gaseous Ru(allyl)Br(CO), name: (allyl)bromo(carbonyl)ruthenium | ωB97X-D3(BJ) | center-to-ligand d_min(Ru–C) 1.788 Å | longest centre–ligand distance r_max(Ru–C) 2.137 Å | distance between the ruthenium and bromine atoms 2.386 Å | ∠Br–Ru–C 103 degrees | Br-Ru-allyl angle 161 degrees | C-Ru-allyl angle 96 degrees
bare Ru(0001), reaction [C2H5O]* + MoO2Cl2 → Cl* + [C2H5O]MoO2Cl at a full inhibitor layer of ethanol (bound by EtOH → C2H5O* + ½ H2; 5.7 per nm²), 1.57 nm² cell, gas at 10 Pa | transition-state theory on rev-vdW-DF2//r2SCAN+rVV10 (remark: not checked against measurements; a higher saddle may lie on the way; a lower path may exist; from a constrained structure, not a true saddle; the top may be a constrained point on the way into the layer; with estimated vibrations) | log10 kr (reverse reaction, kr in s⁻¹) at 400 °C 5.8 | log10 of the reactive sticking coefficient at 400 °C -5.6
F⁻ production by DEA to gas-phase TiF₂ with TiF as the neutral fragment | r2SCAN-D4//ωB97X-D3(BJ) (remark: not checked against measurements) | thermochemical reaction threshold ΔE(0 K) 3.16 eV
Si(100)-(2×1):H with one H per dimer atom, reaction Si-H* + PH2(tBu) → Si-PH(tBu)* + H2 (PH2(tBu) = (tert-butyl)phosphine), 1.18 nm² surface unit cell, gas-phase pressure of 10 Pa | transition-state theory on r2SCAN+rVV10 (remark: this method missed its lab check on sticking probabilities; with estimated vibrations) | log10 of the net rate per site in s⁻¹ at 150 °C, for this reaction in the absence of competing ones -18.3 | log10 of the net rate per site in s⁻¹ at 250 °C, for this reaction in the absence of competing ones -14.8 | log10 of the net rate per site in s⁻¹ at 350 °C, for this reaction in the absence of competing ones -12.4 | log10 of the net rate per site in s⁻¹ at 450 °C, for this reaction in the absence of competing ones -10.6